{"formula": "Rh", "case": "(111) film, about 9 Å thick", "xc": "PBE", "DOS within ~0.2 eV of EF [states/eV per atom]": 1.643}
{"formula": "MgZn2O3", "sg": "Cm", "case": "neutral O vacancy (site 4 of 6), periodic cell with 36 atoms", "xc": "PBE", "average outward displacement of the defect's nearest neighbors [Å]": -0.182, "maximum host-atom displacement [Å]": 0.209}